an extra H atom in amorphous Ru37Ta37N26, in one cell, at the most stable site, with nearby atoms Ta 1.88, Ta 2.00, N 2.40 Å away | r²SCAN (remark: a learned potential made the glass) | vibrational frequency of H in the fixed host (lowest of three modes) 745 cm⁻¹ | vibrational frequency of H in the fixed host (middle of three modes) 1090 cm⁻¹ | vibrational frequency of H in the fixed host (highest of three modes) 1510 cm⁻¹